Ho$_{2}$Fe$_{6}$BC$_{3}$ (space group No. 187) / HSE06 (remark: doubtful: it includes the strain energy of another functional's geometry) / energy of mixing from HoFe3B2 and HoFe3C2 in the P6/mmm structure: 96.57 meV/atom
HoFe3BC (space group P63/mmc) / HSE06 (remark: doubtful: it includes the strain energy of another functional's geometry) / energy of mixing from HoFe3B2 and HoFe3C2 in the P6/mmm structure: -7.373 meV/atom